Computed values

Calculations on ordered Zr₀.₅Ti₀.₅S₂ [No. 74] with r²SCAN (remark: doubtful: the cell and its end members may not have kept one structure) yield an energy relative to the composition-weighted average of TiS₂ and ZrS₂ in their Fd-3m forms of 14.10 meV atom⁻¹.